crystal & space group & method & result \\
\hline
MgCdZn2O4 & Amm2 & PBE & lattice constant a 3.355 Å; lattice constant b 7.994 Å; lattice constant c 8.369 Å \\
rhombohedral Y2ClF & R3m & PBEsol & density of states within about 0.2 eV of the Fermi level 1.697 states/eV per atom; mean Fermi velocity 1.258 10⁵ m/s \\